First-principles data

| compound | symmetry | case | theory | remark | work function Φ [eV] |
|---|---|---|---|---|---|
| tetragonal NbRh4Al5 | P4/mmm | (110) facet, 6.3 Å thin film | HSE | - | 4.5 |
| tetragonal Ti3Fe2Pd | P4/mmm | (110) facet, 10.1 Å thin film | optB86b-vdW | - | 4.4 |
| orthorhombic GdPd2Si | Pnma | (100) facet, 11.0 Å thin film | r²SCAN | - | 4.4 |
| tetragonal CoPt | P4/nmm | (001) facet, 21.7 Å thin film | r²SCAN | - | 5.5 |
| PtAg | - | (10-11) slab, t_film ≈ 9 Å, surface ∥ parent {20-21}_hex | HSE | - | 4.5 |
| tetragonal Ag8As | I4/mmm | (100) facet, 4.3 Å thin film | HSE | - | 3.9 |
| CaPt2AlSi | P4/nmm | (100) surface, 8.3 Å film | GGA-PBEsol | - | 4.0 |
| tetragonal Ti3Cu2 | I4/mmm | (110) facet, 8.7 Å thin film | GGA-PBEsol | - | 4.3 |
| monoclinic Zn4Ga5Al2 | C2/m | (001) facet, 12.1 Å thin film | LDA | - | 4.4 |
| orthorhombic NbWB | Cmcm | (001) facet, 6.3 Å thin film | r2SCAN+SOC | - | 3.8 |
| orthorhombic CaCuIn2 | Cmcm | (010) facet, 10.6 Å thin film | vdW-DF3-opt1 | - | 3.1 |
| orthorhombic Mg4La2PtPd | Amm2 | (010) facet, 4.3 Å thin film | r2SCAN+D3(BJ)+SOC | - | 2.8 |
| trigonal CoAu2AgIn | P3m1 | (11-20) facet, 6.5 Å thin film | HISS | doubtful: the cells may differ in a second way, such as a distortion that only some of them made, so their differences needn't come from the stated change | 4.4 |
| LaIrSb | P-62m | (10-10) surface, 6.5 Å film | r²SCAN | - | 2.5 |
| orthorhombic Ti2VSi2Ge | Cmmm | (010) facet, 8.6 Å thin film | optB88-vdW | - | 3.7 |
| Co2AlSi | - | (110) slab, with a thickness of about 8 Å, orientation given in the ordered crystal's own axes | HISS | doubtful: the cells may be in different spin or electronic states, so their differences needn't come from the stated change | 5.2 |